monoclinic HfO2 [P21/c], Lu on Hf's site, charge +1, spin 1, about C1 symmetry, nucleus: O with 3 Hf at 2.05 to 2.15 Å, 2.66 Å from the atom with the most spin
functional: DFT-HSE06
remark: a lower, rearranged state exists
a_iso(¹⁷O): -5.26 MHz
anisotropic part b of the ¹⁷O hyperfine interaction (A∥ = a_iso + 2b): -5.57 MHz
local spin population from Voronoi analysis: 0.065 electrons
Ns↑ − Ns↓ in the atom's PAW sphere: 0.002 electrons
PAW-sphere p spin population of the atom: 0.059 electrons